{"compound": "calcium tungsten oxide (Ca2W3O8)", "space_group": "Cm", "method": "AMSET without the carriers' screening of phonons (r²SCAN's bands fitted to HSE06's, with spin-orbit coupling)", "ratio of POP to total scattering rate for holes in the pristine crystal at T = 900 K [%]": 93, "AMSET p-type PF_best/PF_worst at 900 K and the optimal doping for the best axis": 30.6, "AMSET best-axis power factor S²σ at optimal hole doping at 900 K [μW/(cm K²)]": 3.4, "AMSET-predicted p-type electrical conductivity at a carrier density of 10¹⁹ cm⁻³ and T = 900 K [S/cm]": 1, "AMSET carrier mobility at a p-type doping level of 10¹⁹ cm⁻³ and T = 900 K [cm² V⁻¹ s⁻¹]": 0.0}